Computed values

crystal & space group & case & functional & remark & result \\
\hline
Cs2YScSe4 & P-3m1 & - & vdW-DF3-opt2 & - & hole conductivity effective mass (directional harmonic mean) 0.541 m_0 \\
CsRbK2Sr4Bi4 & I4mm & +1.6% biaxial strain in the (001) plane & PBEsol & - & hole conductivity effective mass (directional harmonic mean) 0.658 m_0; median energy of optical transitions 2.804 eV; strain energy E_s 1.372 meV atom⁻¹; mean in-plane stress σ_∥ (positive = tensile) 0.307 GPa \\
SnPbMg2Se2Te2 & P3m1 & -2% biaxial strain in the (0001) plane & r2SCAN & - & hole conductivity effective mass (directional harmonic mean) 0.508 m_0; median energy of optical transitions 4.097 eV; strain energy E_s 6.159 meV atom⁻¹; mean in-plane stress σ_∥ (positive = tensile) -1.561 GPa \\
SrPbF6 & R-3 & on the lattice of BaPbF6 & r2SCAN & doubtful & hole conductivity effective mass (directional harmonic mean) 8.786 m_0 \\
rhombohedral InAl4P4Sb & R3m & +2% equibiaxial strain in (0001) & r2SCAN & - & hole conductivity effective mass (directional harmonic mean) 0.291 m_0; strain energy E_s 9.249 meV atom⁻¹; mean in-plane stress σ_∥ (positive = tensile) 3.127 GPa \\
alpha-niobium(IV) oxide & - & - & optPBE-vdW & - & hole conductivity effective mass (directional harmonic mean) 2.838 m_0 \\
CrN2 & P-6m2 & - & PBEsol & - & hole conductivity effective mass (directional harmonic mean) 0.594 m_0; modulus of rigidity (Hill average) 257.9 GPa; Hill Young's modulus E_H 622.0 GPa; single-crystal elastic constant C11 563.5 GPa; single-crystal elastic constant C12 168.4 GPa \\
monoclinic ScSb3S3Te3 & Pm & - & r²SCAN+D3(BJ) & - & hole conductivity effective mass (directional harmonic mean) 0.188 m_0 \\
tetragonal zirconium titanate & I41md & at 12 GPa & revTPSS & - & hole conductivity effective mass (directional harmonic mean) 1.854 m_0 \\
body-centered cubic argon & - & - & rSCAN & doubtful & hole conductivity effective mass (directional harmonic mean) 3.711 m_0 \\
CaAg2S2 & P-3m1 & - & r2SCAN & - & hole conductivity effective mass (directional harmonic mean) 0.485 m_0; median energy of optical transitions 5.701 eV \\
monoclinic nickel hexathiohypodiphosphate & C2/m & +2% axial strain in the [100] direction & LDA & doubtful: the gap is so narrow that the bands may be inverted & hole conductivity effective mass (directional harmonic mean) 0.692 m_0 \\
tetragonal AgScF4 & P4/mmm & - & vdW-DF-C09 & doubtful & hole conductivity effective mass (directional harmonic mean) 4.103 m_0 \\
rhombohedral C4Cl3CoO4Si & R3 & at 4.5 GPa & rVV10 & doubtful & hole conductivity effective mass (directional harmonic mean) 5.272 m_0 \\
spinel cadmium gallium oxide & - & at 4 GPa & PBEsol & - & hole conductivity effective mass (directional harmonic mean) 1.454 m_0; modulus of rigidity (Hill average) 54.96 GPa; Hill Young's modulus E_H 150.4 GPa; single-crystal elastic constant C11 228.9 GPa; single-crystal elastic constant C12 170.8 GPa \\
tetragonal gadolinium orthovanadate & P4/nbm & - & HSE12s & doubtful & hole conductivity effective mass (directional harmonic mean) 1.975 m_0 \\
orthorhombic Cs2PdTe2 & Immm & - & HLE17 & - & hole conductivity effective mass (directional harmonic mean) 0.968 m_0 \\
Cd4SSe3 & Pmm2 & - & GLLB-SC & - & hole conductivity effective mass (directional harmonic mean) 0.311 m_0 \\
monoclinic Na2AuCoO4 & Pm & -2% equibiaxial strain in (100) & PBEsol & doubtful & hole conductivity effective mass (directional harmonic mean) 4.024 m_0 \\
monoclinic LiAgPbSe2 & P2/c & - & BEEF-vdW & - & hole conductivity effective mass (directional harmonic mean) 0.614 m_0 \\
monoclinic In3GaSe3S & Cm & - & r2SCAN & - & hole conductivity effective mass (directional harmonic mean) 0.319 m_0 \\
orthorhombic CH3Cl3Sn & Pnma & at 1 GPa & rVV10 & doubtful & hole conductivity effective mass (directional harmonic mean) 1.280 m_0 \\
trigonal Mg5ZnS2Te4 & P3m1 & - & SOGGA & - & hole conductivity effective mass (directional harmonic mean) 0.459 m_0; modulus of rigidity (Hill average) 13.62 GPa; Hill Young's modulus E_H 37.02 GPa; single-crystal elastic constant C11 67.13 GPa; single-crystal elastic constant C12 33.13 GPa \\
tetragonal Pb3Sc2O6 & I4/mmm & - & WC & - & hole conductivity effective mass (directional harmonic mean) 0.818 m_0 \\
tetragonal trilithium niobate & I-42m & - & WC & doubtful & hole conductivity effective mass (directional harmonic mean) 2.201 m_0 \\
orthorhombic Ba3ZrTi2O9 & Pmm2 & +3% equibiaxial strain in (010) & LDA & doubtful & hole conductivity effective mass (directional harmonic mean) 1.348 m_0 \\
KNaPo & P4/nmm & - & r2SCAN & doubtful & hole conductivity effective mass (directional harmonic mean) 0.598 m_0 \\
monoclinic C8H4N2S2 & P21/c & at 6 GPa & rVV10 & - & hole conductivity effective mass (directional harmonic mean) 1.727 m_0 \\
hexagonal lithium rubidium molybdate & P63 & - & AM05 & doubtful & hole conductivity effective mass (directional harmonic mean) 5.091 m_0 \\
monoclinic C8H6Se2 & P21/c & using the C8H6S2 cell parameters & TASK & - & hole conductivity effective mass (directional harmonic mean) 3.199 m_0 \\
orthorhombic NaSb3O4Br2 & Amm2 & - & LDA & - & hole conductivity effective mass (directional harmonic mean) 0.790 m_0 \\
ilmenite-type zinc metagermanate & R-3 & [0001]–[1-100] shear strain: +0.75% & AK13 & doubtful & hole conductivity effective mass (directional harmonic mean) 2.329 m_0 \\